First-principles data

A15 CoV<sub>3</sub>, +0.8% isotropic strain within the (001) plane | GGA-PBEsol | volumetric mass density: 7.131 g/cm^3 | average distance from each atom to its closest neighbor: 2.374 Å | minimum first-shell distance around V: 2.291 Å | longest center-to-vertex distance in the V coordination polyhedron: 2.836 Å | out-of-plane strain normal to (001): -0.443 %
KLaO<sub>2</sub> [P6<sub>3</sub>/mmc], at 1 gigapascals | HSE06@PBE | computed E<sub>g</sub> (direct): 2.795 eV
Ge2Si [P3m1] | GFN1-xTB (tight binding) | V/N: 23 Å³/atom
AlGaInN<sub>3</sub> [Imm2] | GGA-PBEsol | hole effective mass (harmonic mean over directions): 0.553 m₀
BaIn<sub>4</sub>MnO<sub>8</sub> [Imm2] | PBE+U | formation energy from the elements: -2.0 eV per atom
Hf<sub>3</sub>Zr [Pmm2], +1.2% isotropic strain within the (010) plane | PET-OMat-S (machine-learned potential) | lowest ω<sub>opt</sub>(Γ) (< 0 if imaginary): 68.05 cm-1
Cd<sub>5</sub>S<sub>4</sub>Se [Cm], +1% isotropic strain within the (010) plane | r²SCAN | V/N: 26 Å³/atom
cubic perovskite LAO, +0.75% isotropic strain within the (001) plane | GGA-PBEsol | volumetric mass density: 6.536 g/cm^3 | average distance from each atom to its closest neighbor: 2.046 Å | minimum first-shell distance around O: 1.878 Å | longest center-to-vertex distance in the O coordination polyhedron: 1.902 Å | out-of-plane strain normal to (001): -0.540 % [experimental value: unstrained LaAlO3 (pseudocubic perovskite, R-3c): density = 6.51 g/cm³ (single crystal, 298 K)]